Simulation summary

Q: What does RPBE give for S(i) migration in cobalt metal (Co) (space group P63/mmc, No. 194) (ferromagnetic, at the highest saddle for diffusion within the (001) plane, S next to 6 Co, host Co displaced off the lattice sites)?
A: The energy ħω of the lower of the two S modes transverse to the diffusion path (frozen lattice) is 35 meV and the energy ħω of the higher of the two S modes transverse to the diffusion path (frozen lattice) is 70 meV.